DFT results

According to r2SCAN+rVV10, YAgTeS [P3m1] has a calculated density of 5.42 g cm⁻³ and an atomization energy per atom of 4.57 eV atom⁻¹. At the DFT (r2SCAN) level, La4NiTi2N7 [Immm] shows a calculated density of 6.31 g cm⁻³, an energy above the lowest-energy combination of other phases of -31 meV atom⁻¹, an atomization energy per atom of 6.06 eV atom⁻¹ and a N(E_F) of 0.06 per eV per atom. According to DFT (r2SCAN), CoSn2Si2 [P-3] has a net magnetization of 0.0 Bohr magnetons per atom. At the r2SCAN+rVV10 level, cubic sodium selenoantimonate [I-43m] shows a formation energy of -0.9 eV atom⁻¹. According to DFT (r2SCAN), Li2CuAsS4 [I-4] has a calculated density of 2.97 g cm⁻³, an energy above the lowest-energy combination of other phases of 8 meV atom⁻¹ and an atomization energy per atom of 3.45 eV atom⁻¹. According to r2SCAN+U, Sc2V9O12 [P-3m1] has a net magnetization of 0.0 Bohr magnetons per atom. At the r2SCAN+rVV10 level, PtO(NO3)2 [I-4] shows a mean atomic volume of 14 Å³ per atom. According to r2SCAN+U, AgCuRhTiO4 [Pm] has a calculated density of 6.39 g cm⁻³, an energy above the lowest-energy combination of other phases of 81 meV atom⁻¹ and a N(E_F) of 0.11 per eV per atom.